formula & symmetry & case & method & remark & result \\
\hline
TaNb$_2$Si$_2$ & P4/mbm & - & PET-OMAD-S (machine-learned potential) & - & lowest zone-centre optic mode frequency (negative when imaginary) 91.72 1/cm \\
InSbTe$_2$ (10$\bar{1}$0) surface & R$\bar{3}$m & thickness t = 5.1 Å & WC & doubtful: it includes the strain energy of another functional's geometry & surface energy 0.38 J m-2 \\